First-principles data

cadmoselite (CdSe) by HSEsol -> calculated width of the largest electronic gap close to E_F 1.433 eV, calculated HOMO-LUMO energy gap ΔE_HL 1.433 eV; vs observed: band gap = 1.74 eV (300 K)
6H-SiC (P63mc), neutral C vacancy (site 3 of 3), 48-atom cell by DFT-PBEsol -> mean radial displacement of the defect's first coordination shell (positive outward) 0.003 angstrom, maximum host-atom displacement 0.079 angstrom
Ba2CaF6 (11-20) (P-3m1), 4.2-Å-thick slab by DFT-PBEsol -> IP 6.9 eV
TaNb2CN2 (P3m1), Cl substituting for C, 1 in 4 by DFT (r2SCAN) (remark: doubtful) -> DOS near E_F (about ±0.4 eV) 0.178 states/eV per atom
HfZrS4 (C2/m), 2D sheet, 2-layer stack by r2SCAN+D3(BJ) -> EA 5.2 eV
rhombohedral perovskite CsGeBr3, Sb_Ge, 1 of 7 replaced by DFT-PBEsol -> calculated width of the largest electronic gap close to E_F 0.264 eV, calculated HOMO-LUMO energy gap ΔE_HL 0.000 eV
MgSiN2 (11-20) (R3m), 4.6-Å-thick slab by DFT-PBEsol -> EA 3.8 eV
SiSSe (P3m1), 2D sheet, 2-layer stack by PBEsol+D3(BJ) -> calculated bandgap energy 0.4 eV